When the band of the Si-N stretch of NH2 bonded to Si (mixed with the motion of the slab's own bonds; 7 modes per cell) at the reacting site before the step N-H* + HfCl4 → N-HfCl3* + HCl on (101)-oriented alpha-cristobalite SiO2 with 4.9 surface NH2 sites per nm² (1.6 nm² per periodic cell) is calculated with r²SCAN+rVV10 (remark: one of several forms of this termination), the mean length of the bonds involved in the stretch is 1.707 Å and the longitudinal interatomic force constant (Cartesian IFC) of the bond is 22.5 eV/Å².